First-principles data

DFT-r2SCAN gives an In atom (neighbours O at 2.11, 2.13, 2.16, 2.19 and 2.21 Å; nearest metal Zn at 3.17 Å; 2.5 Å from the defect) at interstitial H (charge +1; as a hydroxyl; nearest metals Zn at 2.5 Å, In at 2.5 Å, Ga at 2.6 Å, Zn at 2.7 Å and Zn at 3.0 Å) in amorphous phase of In-Ga-Zn-O with 5:1:6 cation stoichiometry (remark: such values missed their lab check, which had only other elements; a learned potential made the glass; includes a lasting rearrangement of the glass) a quadrupole coupling C_Q of ¹¹⁵In of 284 MHz and a field-gradient asymmetry η of 0.13.
scalar-relativistic r²SCAN gives a single gas-phase pair of neutral Li and Tl atoms (lowest-lying state found, central collision (b = 0), energy in the centre-of-mass frame) (remark: not checked against measurements; lacks spin-orbit coupling, which matters here) a distance of closest approach (at 1 eV) of 1.903 Å, a distance of closest approach (at 3 eV) of 1.667 Å, a distance of closest approach (at 10 eV) of 1.356 Å, a distance of closest approach (at 30 eV) of 1.072 Å and a distance of closest approach (at 100 eV) of 0.790 Å.
B2GP-PLYP-D3(BJ)//ωB97X-D3(BJ) gives gaseous SnMe3(NHtBu) (name: (tert-butylamido)trimethyltin) (remark: not checked against measurements; the ion is at best metastable) an adiabatic electron affinity of -0.57 eV and an anion vertical detachment energy of 0.83 eV.
rev-vdW-DF2//r²SCAN+rVV10 predicts that the reaction AsH3(g) → AsH2* + H* (dissociative adsorption) at the two atoms of one dimer (bare As and bare As) on clean GaAs(001)-c(4×4)β surface (mid-block dimer, 1.28 nm² periodic cell) (remark: not checked against measurements; other bonds change too) has a reaction energy (from the separated reactants to the product) of 0.89 eV.
TASK on r²SCAN geometries gives GaAs (F-43m) with Si on 6.25% of the As sites (1.4×10²¹ cm⁻³) (periodic array of neutral dopants, at the undoped r2SCAN lattice, no spin-orbit coupling) (remark: not checked against measurements) an energy of the conduction valley at L relative to the band edge (undoped host) of 0.340 eV and a change on doping in the energy of the conduction valley at L relative to the band edge of -0.084 eV.
PBEsol + Boltzmann transport with a constant mean free path gives YPtSi [Pnma] (r2SCAN structure, axes b < a < c) (remark: the same calculation in r2SCAN missed its lab check; so anisotropic that a polycrystal's value can lie far from the mean) an apparent carrier density from the size of the mean Hall coefficient at 295 K of 3.20 ×10²² cm⁻³ and a Hall mobility at 295 K per nm of mean free path of 1.19 cm²/(V s).
DD-PBE0 on HSE06 geometries predicts that a substitutional Ti dopant in diamond cubic Si [Fd-3m] (charge -1, spin 1/2, about D2d symmetry, nucleus: Si with 3 Si at 2.33 to 2.34 Å and 1 Ti at 2.50 Å, 2.5 Å from the atom with the most spin, mean of 4 alike) (remark: sensitive to the k-mesh) has a net spin on the atom (in its Voronoi cell) of 0.014 electrons.
r²SCAN+rVV10 predicts that the reaction N-H* + WCl5 → N-WCl4* + HCl (first ligand exchange) on β-phase Si3N4(0001) with surface group densities of 6.0 nm⁻² (NH2) and 6.0 nm⁻² (NH) (1.50 nm² supercell) (remark: not checked against measurements) has an adsorption energy before reaction (negative if bound) of -1.57 eV and a reaction energy (from the separated reactants to the adsorbed products, before desorption) of -1.07 eV.